DFT results

At the Boltzmann equation in r²SCAN level, monoclinic AcTlO3 [P2_1/m, monoclinic] shows a fraction of the phonon thermal conductivity carried by interband tunneling at 300 K (r2SCAN BTE) of 4.14 %, a κ_ph anisotropy ratio (max/min, 300 K, r2SCAN-BTE) of 1.55, a lowest directional κ_L at 300 K (r2SCAN, phonon BTE) of 4.37 W m⁻¹ K⁻¹, a mean phonon Γ/ω at 300 K (r2SCAN BTE) of 3.04 % and a r²SCAN-calculated mean κ_ph at 300 K of 5.6 W m⁻¹ K⁻¹.
According to Boltzmann equation in r²SCAN, monoclinic In2AgLiTe4 [Pc, monoclinic] has a fraction of the phonon thermal conductivity carried by interband tunneling at 300 K (r2SCAN BTE) of 3.27 %, a κ_ph anisotropy ratio (max/min, 300 K, r2SCAN-BTE) of 1.10, a lowest directional κ_L at 300 K (r2SCAN, phonon BTE) of 1.74 W m⁻¹ K⁻¹, a mean fractional phonon linewidth ⟨Γ/ω⟩ at T = 300 K from r²SCAN of 1.9 % and a Tr(κ_L)/3 at 300 K from DFT (r2SCAN) and the Boltzmann transport equation of 1.83 W m⁻¹ K⁻¹.
At the Boltzmann equation in r²SCAN level, trigonal YGeAsO6 [P-31c, trigonal] shows a fraction of the phonon thermal conductivity carried by interband tunneling at 300 K (r2SCAN BTE) of 3.15 %, a κ_ph anisotropy ratio (max/min, 300 K, r2SCAN-BTE) of 1.35, a lowest directional κ_L at 300 K (r2SCAN, phonon BTE) of 12.29 W m⁻¹ K⁻¹, a mean phonon Γ/ω at 300 K (r2SCAN BTE) of 0.98 % and a r²SCAN-calculated mean κ_ph at 300 K of 15.2 W m⁻¹ K⁻¹.
At the Boltzmann equation in r²SCAN level, orthorhombic Al4AgCs3O8 [Pca2_1, orthorhombic] shows a fraction of the phonon thermal conductivity carried by interband tunneling at 300 K (r2SCAN BTE) of 53.13 % and a mean phonon Γ/ω at 300 K (r2SCAN BTE) of 3.57 %.
At the Boltzmann equation in r²SCAN level, orthorhombic IrThSb [Pnma, orthorhombic] shows a fraction of the phonon thermal conductivity carried by interband tunneling at 300 K (r2SCAN BTE) of 9.49 % and a mean phonon Γ/ω at 300 K (r2SCAN BTE) of 2.38 %.
According to Boltzmann equation in r²SCAN+rVV10, monoclinic YGeSbTe4 [Cm, monoclinic] has a fraction of the phonon thermal conductivity carried by interband tunneling at 300 K (r2SCAN BTE) of 4.00 %, a κ_ph anisotropy ratio (max/min, 300 K, r2SCAN-BTE) of 2.98, a lowest directional κ_L at 300 K (r2SCAN, phonon BTE) of 0.87 W m⁻¹ K⁻¹, a mean phonon Γ/ω at 300 K (r2SCAN BTE) of 1.80 % and a Tr(κ_L)/3 at 300 K from DFT (r2SCAN) and the Boltzmann transport equation of 1.68 W m⁻¹ K⁻¹.
At the Boltzmann equation in r²SCAN level, triclinic Al3Cs3OSe4S [P-1, triclinic] shows a fraction of the phonon thermal conductivity carried by interband tunneling at 300 K (r2SCAN BTE) of 32.00 %, a κ_ph anisotropy ratio (max/min, 300 K, r2SCAN-BTE) of 6.72, a lowest directional κ_L at 300 K (r2SCAN, phonon BTE) of 0.19 W m⁻¹ K⁻¹, a mean phonon Γ/ω at 300 K (r2SCAN BTE) of 5.80 % and a r²SCAN-calculated mean κ_ph at 300 K of 0.55 W m⁻¹ K⁻¹.
According to Boltzmann equation in r²SCAN, MgCo2O4 [P2/m] has a fraction of the phonon thermal conductivity carried by interband tunneling at 300 K (r2SCAN BTE) of 0.74 %, a κ_ph anisotropy ratio (max/min, 300 K, r2SCAN-BTE) of 3.74, a lowest directional κ_L at 300 K (r2SCAN, phonon BTE) of 12.53 W m⁻¹ K⁻¹, a mean phonon Γ/ω at 300 K (r2SCAN BTE) of 0.77 % and a Tr(κ_L)/3 at 300 K from DFT (r2SCAN) and the Boltzmann transport equation of 31.34 W m⁻¹ K⁻¹.
According to Boltzmann equation in r²SCAN+rVV10, triclinic ordered ReSe0.5S1.5 [P-1, triclinic] has a fraction of the phonon thermal conductivity carried by interband tunneling at 300 K (r2SCAN BTE) of 0.00 %, a r2SCAN+vdW average phonon linewidth-to-frequency ratio at 300 K of 0.3 % and a Tr(κ_L)/3 at 300 K from DFT (r2SCAN) and the Boltzmann transport equation of 35.67 W m⁻¹ K⁻¹.
According to Boltzmann equation in r²SCAN, Li2CuSb [P63/mmc] has a fraction of the phonon thermal conductivity carried by interband tunneling at 300 K (r2SCAN BTE) of 2.52 % and a mean fractional phonon linewidth ⟨Γ/ω⟩ at T = 300 K from r²SCAN of 3.5 %.
According to Boltzmann equation in r²SCAN+rVV10, orthorhombic Ga3AsS3 [Pmn2_1, orthorhombic] has a fraction of the phonon thermal conductivity carried by interband tunneling at 300 K (r2SCAN BTE) of 0.99 %, a κ_ph anisotropy ratio (max/min, 300 K, r2SCAN-BTE) of 3.84, a lowest directional κ_L at 300 K (r2SCAN, phonon BTE) of 4.76 W m⁻¹ K⁻¹, a mean phonon Γ/ω at 300 K (r2SCAN BTE) of 0.95 % and an isotropically averaged lattice contribution to the thermal conductivity at 300 K (vdW-corrected r2SCAN) of 10.7 W m⁻¹ K⁻¹.
According to Boltzmann equation in r²SCAN+rVV10, In2TeSe2 [I41md] has a fraction of the phonon thermal conductivity carried by interband tunneling at 300 K (r2SCAN BTE) of 5.55 %, a lattice thermal conductivity anisotropy κ_max/κ_min at 300 K (dispersion-corrected r2SCAN) of 1, a κ_lat along the lowest-conductivity axis (T = 300 K, r2SCAN+rVV10) of 1.20 W m⁻¹ K⁻¹, a r2SCAN+vdW average phonon linewidth-to-frequency ratio at 300 K of 2.0 % and a Tr(κ_L)/3 at 300 K from DFT (r2SCAN) and the Boltzmann transport equation of 1.22 W m⁻¹ K⁻¹.